First-principles data

Crystal; Case; Functional; Remark; ZPE [eV]
gaseous Mn(EtCp)(OH)⁻; quintet, anion of: (ethylcyclopentadienyl)(hydroxo)manganese; ωB97X-D3(BJ); -; 4.108
gaseous Sb(SMe)3⁺; doublet, cation of: tris(methanethiolato)antimony; ωB97X-D3(BJ); -; 3.223
gaseous Cu(nacnac)(NCMe)⁺; doublet, rearranged, cation of: (acetonitrile)(N,N'-dimethyl-2,4-pentanediiminato)copper; ωB97X-D3(BJ); -; 6.551
gaseous Cu(acac)(py)⁺; doublet, cation of: (acetylacetonato)(pyridine)copper; ωB97X-D3(BJ); -; 5.617
gaseous Sc(OAc)3⁻; doublet, anion of: tris(acetato)scandium; ωB97X-D3(BJ); the ion is at best metastable; 4.145
gaseous SbMe2(NiPr2)⁺; doublet, cation of: (diisopropylamido)dimethylantimony; ωB97X-D3(BJ); the ion is at best metastable; 7.327
gaseous YCl2(NEt2); name: dichloro(diethylamido)yttrium; ωB97X-D3(BJ); -; 3.820
gaseous S(NEtMe)2⁻; doublet, in loosely held pieces, anion of: bis(ethylmethylamido)sulfur; ωB97X-D3(BJ); the ion is at best metastable; 5.940